amorphous SiO2 containing 1.4 free OH per nm², reaction Si* + 2 In(CH3)3(g) → [2 In in Si's place, with 2 CH3 adsorbed]* + Si(CH3)4(g) at a top Si atom (originally bonded to 4 O), in-plane supercell area: 1.45 nm2 by ωB97M-V//r²SCAN+rVV10 (remark: not checked against measurements; a state may be metastable; another Si also takes a fifth neighbour, which the equation doesn't show; one patch of a glass that a learned potential made; the site is in a strained three-membered ring; the surface is metastable, as it has a lower form) -> conversion reaction energy -1.76 eV